Computed values

With LAK + Boltzmann transport with a constant mean free path, we obtain for Al$_{2}$RhLi (space group #225) (DFT-r2SCAN optimised crystal structure) (remark: the same calculation in r2SCAN missed its lab check) an apparent carrier density 1/(e·abs(⟨R$_{H}$⟩)) at 295 K of 10.5 ×10²² cm⁻³ and a μ$_{H}$/λ at 295 K (mean free path λ in nm) of 0.709 cm2/V·s.

Calculations on rhombohedral trinickel diselenide (DFT-r2SCAN optimised crystal structure) with LAK + Boltzmann transport with a constant mean free path (remark: the same calculation in r2SCAN missed its lab check) yield an apparent carrier density 1/(e·abs(⟨R$_{H}$⟩)) at 295 K of 4.88 ×10²² cm⁻³ and a μ$_{H}$/λ at 295 K (mean free path λ in nm) of 0.733 cm2/V·s.